GGA-PBEsol gives wurtzite LiBr a lowest zone-center optical phonon frequency (negative if imaginary) of 42.61 cm^-1.

GGA-PBEsol gives Mg2 O3 Zn1 (space group P-3m1) (under uniaxial strain of +1.6% in the [0001] direction, other dimensions fixed) a lowest zone-center optical phonon frequency (negative if imaginary) of 129.0 cm^-1, a mean clamped-ion dielectric constant of 3.827, a polarization-averaged long-wavelength refractive index of 1.956 and a birefringence Δn (n_e − n_o) of -0.012.

SevenNet-0 (machine-learned potential) predicts that O6 Pb2 Ti1 Zr1 (space group P4/mmm) has a lowest zone-center optical phonon frequency (negative if imaginary) of -280.8 cm^-1.

LDA predicts that Al2 S1 Se1 (space group R3m) has a lowest zone-center optical phonon frequency (negative if imaginary) of 74.39 cm^-1.

LDA predicts that Co1 Cu2 (space group Fm-3m) has a lowest zone-center optical phonon frequency (negative if imaginary) of 183.8 cm^-1.

PET-MAD-S 1.6 (machine-learned potential) gives rutile TiO2 a lowest zone-center optical phonon frequency (negative if imaginary) of -112.6 cm^-1.

MACE-MPA-0 (machine-learned potential) gives Hf2ZrTi3N6 (space group Cm) a lowest zone-center optical phonon frequency (negative if imaginary) of 99.11 cm^-1.

SevenNet-l3i5+D3(BJ) (machine-learned potential) predicts that löllingite-type RuAs2 (biaxially strained by +2% in the (001) plane) has a lowest zone-center optical phonon frequency (negative if imaginary) of 85.62 cm^-1.

PET-MAD-S 1.6 (machine-learned potential) gives Ge3 Hf4 Sn1 (space group R3m) (remark: doubtful: it relaxed to a cell whose proportions differ from the given one's by over 8%) a lowest zone-center optical phonon frequency (negative if imaginary) of 59.79 cm^-1.

GGA-PBE predicts that CaF2-type NiSi2 (under uniaxial strain of +2.4% in the [001] direction, other dimensions fixed) has a lowest zone-center optical phonon frequency (negative if imaginary) of 282.0 cm^-1.

MACE-MPA-0 (machine-learned potential) gives Al1 P2 Sb1 (space group R3m) a lowest zone-center optical phonon frequency (negative if imaginary) of 31.81 cm^-1.

GGA-PBE predicts that fluorite CaF2 (biaxially strained by +1% in the (001) plane) has a lowest zone-center optical phonon frequency (negative if imaginary) of 223.6 cm^-1, a mean clamped-ion dielectric constant of 2.245, a polarization-averaged long-wavelength refractive index of 1.498 and a birefringence Δn (n_e − n_o) of -0.007. In the lab, CaF2 (Fm-3m) shows a size of the birefringence of 0.0025 (evaporated film, from columnar microstructure, optic axis normal to film). In the lab, unstrained CaF2 (Fm-3m) shows an electronic permittivity of 2.05. In the lab, unstrained CaF2 (fluorite, Fm-3m) shows a refractive index of 1.43 (at 1000 nm).